Simulation summary

amorphous InGaZnO4 cooled from the melt at 270 K/ps, O atom (bonded to 2 In and 1 Zn; 3.78 Å from the defect) at interstitial H (charge +1; as a hydroxyl; nearest metals Ga at 2.3 Å, Zn at 2.5 Å, Zn at 2.6 Å, Ga at 2.6 Å and Zn at 2.8 Å); LAK on r2SCAN geometries (remark: such values missed their lab check; a learned potential made the glass; includes a lasting rearrangement of the glass); ¹⁷O NMR quadrupolar coupling parameter C_Q: 3.36 MHz